| Compound | System | Theory | Remark | ε(2+/+) − Ev [eV] | Ec − ε(2+/+) [eV] |
|---|---|---|---|---|---|
| m-hafnium oxide | cobalt dopant on a hafnium site, spin state with total moment 3 μB for defect charge +2 and 2 μB for defect charge +1, metastable form of the defect at charge +2 | HSE06 hybrid DFT | the same atoms are lower as another defect; the spin is unsure; the host itself traps this carrier about as well | 0.16 | 5.56 |